At the optB88-vdW level, CdCo₂P₂ in I4/mmm (biaxially strained by -0.75% in the (100) plane) shows a density of states N(E) averaged over approximately EF ± 0.2 eV of 0.682 states/eV per atom, a strain energy of 1.128 meV/atom and an avg. in-plane stress (+ = tension) of -1.717 GPa. At the SG4 level, MoSe3 in P6322 shows a density of states N(E) averaged over approximately EF ± 0.2 eV of 0.750 states/eV per atom. At the r²SCAN+SOC level, Rh₄SiP in R-3m shows a density of states N(E) averaged over approximately EF ± 0.2 eV of 0.455 states/eV per atom. According to OFR2, Sc₂GeSe in R-3m (under +1.12% shear between [0001] and [1-100]) has a density of states N(E) averaged over approximately EF ± 0.2 eV of 0.183 states/eV per atom, an average electron speed at the Fermi level of 5.429 10⁵ m/s, a strain energy of 0.476 meV/atom and a shearing stress (τ) of 0.747 GPa.